Calculated properties

antimony-doped SiGe (F-43m) with a dopant concentration of 2.2×10²⁰ atoms/cm³ (0.926% of the germanium replaced), periodically doped ordered alloy, neutral impurities, r2SCAN cell parameters from before doping, excluding SOC | TASK on r²SCAN geometries (remark: not checked against measurements) | number of conduction electrons per impurity atom: 1
PdSi (Pnma), stoichiometric crystal | r²SCAN + transition-state theory with r²SCAN vibrations (remark: this method missed its lab check on diffusion in compounds; a lower path may exist) | E_a of the formula-unit net-transport diffusivity (not tracer) at 300 °C, ∥ c: 2.41 eV | log10[D_f.u. (cm² s⁻¹)] for net mass transport, not tracer diffusion, at 100 °C, ∥ c: -34.1 | log10[D_f.u. (cm² s⁻¹)] for net mass transport, not tracer diffusion, at 300 °C, ∥ c: -22.7 | log10[D_f.u. (cm² s⁻¹)] for net mass transport, not tracer diffusion, at 400 °C, ∥ c: -19.6 | pre-exponential factor of the net-transport (non-tracer) diffusion coefficient of whole formula units along the c axis: 0.03 cm²/s | pressure-derived activation volume V_a of the formula-unit mass-transport diffusivity (non-tracer), along [001]: 1.03 atomic volumes
gas-phase reaction In(nPr)3 → InH(nPr)2 + propene | ωB97M-V//PBE0-D3(BJ) (remark: not checked against measurements) | ΔH‡ (298 K), one step: 143.0 kJ mol⁻¹ | Δ‡G (one step, 298 K, 1 bar): 142 kJ mol⁻¹ | Δ‡G (one step, 500 K, 1 bar): 140 kJ mol⁻¹ | Δ‡G (one step, 700 K, 1 bar): 137 kJ mol⁻¹
Pt(MeCp)Me3 adsorbed on hydroxylated monoclinic ZrO2(-111), with 4.5 bridging OH per nm², coverage 0.75 × 10¹⁴ cm⁻², molecular state | r²SCAN+rVV10 | Bader charge on the adsorbate (net, positive for electron loss): 0.02 e | shift in the local vacuum level above the surface upon adsorption: 0.01 eV
hexagonal BN, Fᵢ | HSE06 hybrid DFT (remark: a lower state may be missing; a further charge may be stable; this method missed its lab check) | maximum stable charge state, q_max: 0.00 e | minimum stable charge q_min: -1 e
OH-terminated amorphous Al₂O₃ (7.2 OH nm⁻²), reaction Mo(cht)(CO)3 → Mo(cht)(CO)2* + CO (Mo(cht)(CO)3 = tricarbonyl(cycloheptatriene)molybdenum) at a full inhibitor layer of (dimethylamino)trimethylsilane (bound by SiMe3(NMe2) + H* → SiC3H9* + C2H7N; 2.7 per nm²), simulation cell cross-section 1.11 nm² | HSE06-D3(BJ)//r²SCAN+rVV10 (remark: not checked against measurements; a spectator ligand has slipped on or left its metal; one patch of a glass that a learned potential made; the slab has a lower form) | E_TS relative to the separated reactants: 1.40 eV | barrier height measured from the adsorbed state: 2.27 eV | change in transition-state energy on inhibition, inhibited minus uninhibited, most favourable site on each surface: 1.13 eV | adsorbed-product state energy with respect to the isolated reactants: 1.14 eV | energy of the separated products relative to the separated reactants: 1.16 eV
dissociation of adsorbed CH₃CNHCH₂ into adsorbed CH₃CNHCH and H on Ru(0001) | harmonic transition-state theory on rev-vdW-DF2 (remark: this method missed its lab check on barriers) | 200 °C forward rate constant, log10(k/s⁻¹): 10.4 | 300 °C forward rate constant, log10(k/s⁻¹): 11.1 | 400 °C forward rate constant, log10(k/s⁻¹): 11.5 | log10 k_b (s⁻¹ per site, unit coverages) at 300 °C: 7.6
F_O defect in amorphous InGaZnO₄ with a low mass density of 4.75 g cm⁻³, average over sites | HSE06 (relaxed in HSE06) (remark: a learned potential made the glass; not checked against measurements; the sites that gave a value needn't be typical) | incorporation energy of ½F₂ into the O vacancy (initial charge +2, final charge +1, Fermi energy at the CBM, negative if exothermic): -4.99 eV
anti-aligned bilayer PtS₂ under interlayer sliding (initial stacking AbC AcB, final stacking AbC BaC), biaxial strain ε = +2%, site order: bottom to top, uppercase = anion | r²SCAN+rVV10 (remark: not checked against measurements) | lattice constant (fixed at the monolayer value under this strain): 3.598 Å | electrostatic potential step change (top − bottom, in vacuum): -200.6 mV | switchable 2D polarization (half the absolute change in out-of-plane dipole moment per unit area): 0.888 pC/m | energy per unit area required to separate the layers: 19.92 meV/Å^2 | barrier height along the sliding path: 25.12 meV per unit cell | sliding barrier per area ΔE/A: 2.241 meV/Å^2
4H-SiC (P63mc), interstitial Fe, 4H polytype, charge +1, spin 3/2, about C3v symmetry, nucleus: C with 4 Si at 1.86 to 2.01 Å and 1 Fe at 2.09 Å, 2.09 Å from the atom with the most spin, mean of 3 alike | r²SCAN on HSE06 geometries | net spin within the atom's Voronoi cell: 0.049 electrons
pristine (010) facet of Pnma NiSi (smallest lattice constant b), surface Ni atom (bonded to 5 Si, and to Si of the adsorbate; level with the adsorbate-free surface's top heavy atom) beside reacted Si2H6 (split into H4Si2 (on Ni) and 2 × H (on Si)), 0.89 nm⁻² coverage | r²SCAN ΔSCF on r²SCAN+rVV10 geometries (remark: its lab check passed, but had no case like this; the thin slab distorts; the surface is metastable, as it has a lower form; its calibration, in a metal, may not carry over; other products may be lower) | Ni 2p3/2 core-level binding energy (CLBE, Fermi-level reference, aligned to one measured peak): 853.33 eV
a shorted capacitor of tetragonal (P4mm) PbTiO3 (001) between SrO-ended SrRuO3(001) electrodes, 17 cation planes thick, ending in TiO2, at -1% biaxial strain, cubic perovskite SrRuO3 strained to fit the film, abrupt single-domain model, planes counted from the interface that the polarization points away from | r²SCAN+rVV10 (remark: not checked against measurements) | average Bader charge of the cations in cation plane 7: 2.31 e | average Bader charge of the cations in cation plane 8: 1.44 e | average Bader charge of the cations in cation plane 9: 2.31 e | average Bader charge of the cations in cation plane 10: 1.44 e | average Bader charge of the cations in cation plane 11: 2.31 e | average Bader charge of the cations in cation plane 12: 1.44 e
monoclinic HfO2 (P21/c), Rh on Hf's site, net spin 2 μB at charge +1 and 1 μB at charge 0 | r2SCAN meta-GGA (remark: the spin is unsure; the host also self-traps holes; such barriers missed their lab check, and real ones can be far lower) | classical hole capture barrier at charge 0 from the configuration coordinate diagram: 0.00 eV | ΔE_b for h⁺ capture (Marcus), initial charge state 0: 0.00 eV
gaseous RuCp2, name: bis(cyclopentadienyl)ruthenium | PBE0-D3(BJ)//ωB97X-D3(BJ) | vertical ionization energy: 7.28 eV
anatase cell of 8 TiO₂ units in which aluminum replaces 2 of the titanium atoms and 1 oxygen atom is missing, lowest-energy arrangement identified, zero stress, space group P1̄, ideal anatase cell setting with a ≤ b | GGA-PBEsol (remark: not checked against measurements; the anatase cell is partly reconstructed; a lower form of the anatase cell exists) | lattice parameter along the a axis: 3.428 Å | b-axis length: 3.646 Å | c-axis length: 10.265 Å | V per formula unit: 31.32 Å3 | max. cell-angle deviation from 90°: 12.0 deg
the fcc Cu(111) / about 10 Å of melt-quenched TiN / fcc Cu(111) junction, the lowest in energy of 3 small samples, listed from the bottom up, close-packed rows parallel, the two leads aligned | LAK + Landauer transport (remark: the same calculation in r2SCAN missed its lab check on sharp joins of pure metals; a learned potential made the glass) | specific resistance: 4.62 fΩ m² | mean electron reflectance: 83.7 % | specific Landauer conductance (per unit area): 0.1814 ×10¹⁵ S/m²
gas-phase reaction Pt(CH3)3Cp → Pt(CH3)2 + cyclo[CH(CH3)CHCHCHCH] | r²SCAN-D4//PBE0-D3(BJ) (remark: not checked against measurements) | molar reaction enthalpy at 298 K: 149.6 kJ mol⁻¹
cubic Nb (Im3̄m, No. 229), N–vacancy complex, N coordination: 6 Nb, incl. E_f(vacancy), N source: NH₃, H₂ released | r2SCAN meta-GGA (remark: not checked against measurements) | solution energy without ZPE correction: 0.70 eV | dissolution energy including zero-point vibrational energy: 0.27 eV
α-quartz SiO₂, C(O)-Cuᵢ complex, charge state +1, total spin 1, approximate point group C1 | DD-PBE0 on HSE06 geometries (remark: the ground state is unsure) | sum of C atomic spin populations: 1.11 electrons | sum of Cu atomic spin populations: 0.61 electrons | sum of O atomic spin populations: 0.22 electrons | sum of Si atomic spin populations: 0.06 electrons
cubic Laves phase CuBe₂, r2SCAN lattice parameters and atomic positions | GGA-PBEsol | resistivity–mean free path product, constant-λ approximation: 13.3 ×10⁻¹⁶ Ω m²
aqueous cleavage of the Ge-Ge bond of Ge(GeH3)(OH)2-GeH3 (a cluster model of germanium) by HF with acetic acid, with 3 extra water molecules treated explicitly, 1 mol L⁻¹ preassembled etchant, via an associative pathway | ωB97M-V/SMD//B3LYP-D4 (remark: this method missed its lab check) | ΔG_RC relative to isolated reactants (T = 25 °C): 13.7 kJ mol⁻¹ | Gibbs free energy of the first transition state (Ge-F bond formation and 2 H transfers) relative to the separated reactants at 25 °C: 54.4 kJ mol⁻¹ | free energy of intermediate 1 (adduct) at 25 °C with respect to the separated reactants: 7.5 kJ mol⁻¹ | Gibbs free energy of TS2 (Ge–Ge cleavage and H transfer) relative to the separated reactants at 25 °C: 126.9 kJ mol⁻¹ | relative Gibbs energy ΔG of INT2 (bond cleaved, incoming group bound to the central atom, 25 °C, separated reactants as zero): 120.9 kJ mol⁻¹ | Gibbs free energy of TS3 (2 H transfers) relative to the separated reactants at 25 °C: 125.8 kJ mol⁻¹
amorphous In-Ga-Zn-O (In:Ga:Zn = 5:1:3), O atom (bonded to 1 In, 1 Ga and 1 Zn; 2.99 Å from the defect) at an O vacancy (charge 0; the missing O was bonded to 2 In, 1 Ga and 1 Zn; nearest metals Ga at 1.7 Å, Zn at 1.7 Å, In at 2.5 Å, In at 3.0 Å and Ga at 3.5 Å) | r2SCAN meta-GGA (remark: such values missed their lab check; a learned potential made the glass) | NQCC C_Q for ¹⁷O: 4.86 MHz | asymmetry parameter η of the electric field gradient tensor: 0.55
gaseous CoFCl2⁺, quartet, rearranged, cation of: dichlorofluorocobalt | ωB97X-D3(BJ) | net Hirshfeld charge on the Co atom: 0.72 e | net Hirshfeld charge on the F atom: -0.23 e | minimum Hirshfeld charge on a single Cl atom: 0.25 e | most positive stockholder (Hirshfeld) charge of any Cl atom: 0.26 e | Hirshfeld spin population on the Co atom: 2.73 | Hirshfeld spin population on the F atom: 0.20
c-Si, Au(Si)-B(Si) complex, charge 0, spin 1, about C1 symmetry, nucleus: Si with 3 Si at 2.34 to 2.38 Å and 1 Au at 2.48 Å, 4.06 Å from the atom with the most spin | DD-PBE0 on HSE06 geometries (remark: the ground state is unsure) | net spin within the atom's Voronoi cell: 0.188 electrons